Simulation summary

We ran GGA-PBEsol on the band of the Ge-Cl stretch of Cl bonded to Ge (mixed with the motion of the slab's own bonds; one mode per cell) at the reacting site after the step SiH2Cl2(g) → SiH2Cl* + Cl* (at two bonded surface atoms (bare Ge and bare Ge)) on Si(110) covered with hydrogen except at the reacting site (1.3 nm² surface cell) (remark: not checked against measurements; the product may have lower forms; less sure, as it couples to atoms that were held) and found that its IR intensity per cell with the field normal to the surface is 2.0 km/mol.
We ran r2SCAN+rVV10 on the band of the Mo-O stretch of O bonded to Mo and Si (mixed with the Si-O stretch of O bonded to Mo and Si; one mode per cell) at the reacting site before the step O-MoCl4* + NH3 → O-MoCl3(NH2)* + HCl (earlier: MoCl5 binds at O-H and loses Cl as HCl) on OH-terminated α-cristobalite SiO2(101) with 4.9 single Si-OH groups per nm² (1.6 nm² surface cell) (remark: not checked against measurements) and found that its IR intensity per cell with the field normal to the surface is 370 km/mol.